With GFN1-xTB (tight binding), we obtain for CuAu-ordered GaAlAs2 an energy relative to the C222 order of 1.062 meV/atom.